Computed values

At the r2SCAN+rVV10 level, one V atom on free-standing monolayer h-BN with a single B vacancy whose 3 rim atoms are replaced by O (at its adsorption site) shows a QB(V) of 0.22 e, a Hirshfeld-partitioned spin magnetization on V of 4.36 μ_B, a total magnetic moment of 5 μ_B and a minimum V–O distance of 2.19 Å.